DFT results

Task: estimate the HSE result for BaRh2Cu3 in P6/mmm (on the lattice of BaRh2Zn3).
Answer: calculated band-gap energy 0.0 eV

Task: estimate the HSE result for WZn2Ga in P4/mmm.
Answer: calculated band-gap energy 0.0 eV

Task: estimate the GW (G₀W₀@PBEsol) result for aluminum monotelluride in R-3m (-0.75% biaxial strain in the (0001) plane).
Answer: calculated band-gap energy 1.7 eV

Q: What does HSE give for spinel zinc indate in Fd-3m?
A: The calculated band-gap energy is 3.0 eV.

Q: What does HISS give for Cr2Ir in Cmcm?
A: The calculated band-gap energy is 0.0 eV.

Measurements on unstrained CdS (P63mc) find a band gap of 2.4 eV (295 K).
Q: What does LC-ωPBE give for wurtzite cadmium sulfide (-2% uniaxial strain along [0001])?
A: The calculated band-gap energy is 7.1 eV.

Q: What does HSEsol+SOC give for Ti8NbVCo2 in I4/mmm?
A: The calculated band-gap energy is 0.0 eV.

Q: What does LDA give for La3ScS in Pm-3m?
A: The calculated band-gap energy is 0.0 eV.

Task: estimate the HSE result for Ti3Sn in P4/mmm.
Answer: calculated band-gap energy 0.0 eV

When unstrained AgInO2 (α, delafossite, R-3m) is measured, the band gap is 1.9 eV.
Task: estimate the WC result for delafossite silver indium oxide (-1.6% biaxial strain in the (11-20) plane).
Answer: calculated band-gap energy 0.3 eV

Task: estimate the HSE result for Pd5Ge7 in I4mm.
Answer: calculated band-gap energy 0.0 eV

Task: estimate the M06-SX result for Li2ScMnSe4 in P2/m.
Answer: calculated band-gap energy 0.0 eV